First-principles data

crystal	symmetry	method	result
HfRh$_{6}$As$_{4}$	P-6m2	DFT-r2SCAN	resistivity–mean free path product along the worst axis 29.9 ×10⁻¹⁶ Ω m²
InGaS$_{3}$	C2/m	r²SCAN + SOC	valence-band spin splitting 0.00 meV; valence-band spin-splitting coefficient α 0.00 eV Å; energy separation of the spin-split conduction bands 0.00 meV; coefficient α of the linear-in-k spin splitting in the conduction band 0.00 eV Å